Simulation summary

LiO₃ [No. 44] by r²SCAN → elastic constant C44 20.5 GPa, elastic constant C55 22.6 GPa, elastic constant C66 20.2 GPa
C₁₈H₂₀Li₂O₁₂ [No. 2] by r2SCAN+rVV10 → elastic constant C45 -0.7 GPa, elastic constant C46 -3.6 GPa, elastic constant C56 0.4 GPa
Sr₂PdGa [No. 160] by r2SCAN+rVV10 → elastic constant C11 48.2 GPa, elastic constant C12 36.1 GPa, elastic constant C13 12.1 GPa, elastic constant C33 21.5 GPa, elastic constant C44 6.2 GPa, elastic constant C14 2.4 GPa
RhRuS4 [P21/c] by r²SCAN → elastic constant C44 74.5 GPa, elastic constant C55 70.6 GPa, elastic constant C66 67.4 GPa, elastic constant C15 9.5 GPa, elastic constant C25 2.7 GPa, elastic constant C35 -22.9 GPa
GeIrS4 [C2/m] by r2SCAN+rVV10 → elastic constant C46 -8.3 GPa
Co₂HfSi [No. 63] by r²SCAN → elastic constant C11 263 GPa, elastic constant C12 155 GPa, elastic constant C13 97.7 GPa, elastic constant C22 288 GPa, elastic constant C23 71.4 GPa, elastic constant C33 376 GPa
TmH2 [Fm-3m] by r²SCAN → elastic constant C11 154 GPa, elastic constant C12 65.4 GPa, elastic constant C44 83.9 GPa
C24H32Br2N4O6 [P-1] by r2SCAN+rVV10 → elastic constant C44 9.0 GPa, elastic constant C55 13.3 GPa, elastic constant C66 11.0 GPa, elastic constant C14 -3.2 GPa, elastic constant C15 8.7 GPa, elastic constant C16 -6.5 GPa
La4Zn2InAl [R-3m] by r²SCAN → elastic constant C11 87.5 GPa, elastic constant C12 32.5 GPa, elastic constant C13 25.7 GPa, elastic constant C33 93.6 GPa, elastic constant C44 20.9 GPa, elastic constant C14 -9.4 GPa
SrRh₂Si₂ [No. 70] by r²SCAN → elastic constant C11 125 GPa, elastic constant C12 63.0 GPa, elastic constant C13 99.6 GPa, elastic constant C22 218 GPa, elastic constant C23 88.5 GPa, elastic constant C33 206 GPa
Bi₂Ti₃(PO₄)₆ [No. 146] by r²SCAN → elastic constant C15 0.9 GPa
AgZnInSe3 [Cm] by r2SCAN+rVV10 → elastic constant C44 20.8 GPa, elastic constant C55 17.8 GPa, elastic constant C66 11.7 GPa, elastic constant C15 -1.6 GPa, elastic constant C25 -5.2 GPa, elastic constant C35 7.1 GPa
V₂Pd₅Pt₅ [No. 12] by r²SCAN → elastic constant C11 285 GPa, elastic constant C12 180 GPa, elastic constant C13 177 GPa, elastic constant C22 292 GPa, elastic constant C23 179 GPa, elastic constant C33 286 GPa
CsTbS₂ [No. 166] by r2SCAN+rVV10 → elastic constant C11 88.7 GPa, elastic constant C12 24.3 GPa, elastic constant C13 27.3 GPa, elastic constant C33 94.7 GPa, elastic constant C44 28.2 GPa, elastic constant C14 10.9 GPa
Na4Ni(P2O7)F2 [Imma] by r2SCAN+U → elastic constant C11 111 GPa, elastic constant C12 27.8 GPa, elastic constant C13 35.7 GPa, elastic constant C22 98.1 GPa, elastic constant C23 37.4 GPa, elastic constant C33 114 GPa
Fe₅Pt₄ [No. 139] by r²SCAN → elastic constant C11 345 GPa, elastic constant C12 116 GPa, elastic constant C13 168 GPa, elastic constant C33 273 GPa, elastic constant C44 81.0 GPa, elastic constant C66 33.9 GPa
Co6Ge2Si [Amm2] by r²SCAN → elastic constant C44 83.4 GPa, elastic constant C55 109 GPa, elastic constant C66 87.4 GPa
LiSr2ReN4 [P21/m] by r²SCAN → elastic constant C44 46.5 GPa, elastic constant C55 44.6 GPa, elastic constant C66 28.8 GPa, elastic constant C15 6.1 GPa, elastic constant C25 2.2 GPa, elastic constant C35 -1.6 GPa
Hf2RhAu [C2/m] by r²SCAN → elastic constant C46 -34.7 GPa
Ba₃Cu₂Fe₂O₅Se₂ [No. 139] by r²SCAN → elastic constant C11 160 GPa, elastic constant C12 86.5 GPa, elastic constant C13 61.1 GPa, elastic constant C33 116 GPa, elastic constant C44 45.9 GPa, elastic constant C66 74.0 GPa
ZnV2S4 [Ima2] by r²SCAN → elastic constant C11 160 GPa, elastic constant C12 71.0 GPa, elastic constant C13 56.5 GPa, elastic constant C22 126 GPa, elastic constant C23 72.6 GPa, elastic constant C33 162 GPa
IrPt₃Sn₄ [No. 10] by r²SCAN → elastic constant C11 315 GPa, elastic constant C12 97.7 GPa, elastic constant C13 97.7 GPa, elastic constant C22 193 GPa, elastic constant C23 140 GPa, elastic constant C33 195 GPa
La₆AuSe₅ [No. 12] by r2SCAN+rVV10 → elastic constant C11 114 GPa, elastic constant C12 41.8 GPa, elastic constant C13 58.0 GPa, elastic constant C22 115 GPa, elastic constant C23 57.8 GPa, elastic constant C33 98.8 GPa
CuGa2 [I4/mcm] by r²SCAN → elastic constant C11 162 GPa, elastic constant C12 71.8 GPa, elastic constant C13 65.5 GPa, elastic constant C33 160 GPa, elastic constant C44 22.2 GPa, elastic constant C66 37.9 GPa
Ru₉Al₃B₈ [No. 189] by r²SCAN → elastic constant C11 456 GPa, elastic constant C12 227 GPa, elastic constant C13 166 GPa, elastic constant C33 540 GPa, elastic constant C44 146 GPa
HfGeTe₃ [No. 62] by r2SCAN+rVV10 → elastic constant C11 33.3 GPa, elastic constant C12 16.6 GPa, elastic constant C13 14.1 GPa, elastic constant C22 72.9 GPa, elastic constant C23 10.8 GPa, elastic constant C33 26.3 GPa
MgTi₈S₁₆ [No. 164] by r2SCAN+rVV10 → elastic constant C11 156 GPa, elastic constant C12 33.9 GPa, elastic constant C13 15.1 GPa, elastic constant C33 58.7 GPa, elastic constant C44 17.7 GPa, elastic constant C14 -3.0 GPa
K₂SbCl₅ [No. 14] by r2SCAN+rVV10 → elastic constant C44 5.5 GPa, elastic constant C55 11.2 GPa, elastic constant C66 6.9 GPa, elastic constant C15 -4.3 GPa, elastic constant C25 0.5 GPa, elastic constant C35 -3.7 GPa
Hf₂NiGe₂ [No. 12] by r²SCAN → elastic constant C44 111 GPa, elastic constant C55 75.3 GPa, elastic constant C66 91.3 GPa, elastic constant C15 -10.6 GPa, elastic constant C25 18.3 GPa, elastic constant C35 8.7 GPa
Ti3TaC [C2/m] by r²SCAN → elastic constant C44 95.2 GPa, elastic constant C55 49.6 GPa, elastic constant C66 87.9 GPa, elastic constant C15 -31.1 GPa, elastic constant C25 -12.9 GPa, elastic constant C35 40.8 GPa
Sc₂TiN₃ [No. 139] by r²SCAN → elastic constant C11 476 GPa, elastic constant C12 113 GPa, elastic constant C13 114 GPa, elastic constant C33 481 GPa, elastic constant C44 188 GPa, elastic constant C66 179 GPa
Cr₃Se₂S₂ [No. 12] by r²SCAN → elastic constant C44 33.6 GPa, elastic constant C55 29.7 GPa, elastic constant C66 38.8 GPa, elastic constant C15 -3.9 GPa, elastic constant C25 -5.0 GPa, elastic constant C35 -9.3 GPa